[PET-OMat-S (machine-learned potential)] LiYTe2 (P4/mmm): cell volume per atom = 28.8 Å3/atom